Computed values

compound	space group	system	method	electron affinity [eV]
NiGaO$_{3}$	#148	(001)-oriented surface, 8.8 Å thick	HSE03	4.9